Calculated properties

Q: What does r²SCAN give for interstitial H near the a-Hf0.5Zr0.5O2/a-SiO2 interface (1.3 Å into the amorphous SiO2 from interface 1, bonded to 1 O at charge +1, bonded to 1 Si at charge -1) (remark: one site in one model; one charge is only metastable; the H stays a proton, with its electrons on the stack's own atoms; the same calculation in HSE06 missed its lab check)?
A: The +1/0 trap level above the valence band edge of amorphous Hf0.5Zr0.5O2 is 4.37 eV.